gaseous Co(CO)2(NO)(SMe2), name: dicarbonyl(dimethyl sulfide)(nitrosyl)cobalt by ωB97X-D3(BJ) -> center–ligand internuclear distance R(Co–C) 1.836 angstrom, r(Co-N) 1.704 angstrom, r(Co-S) 2.307 angstrom, C–Co–C angle 103 degrees, C-Co-N bond angle 120 degrees, C-Co-S bond angle 101 degrees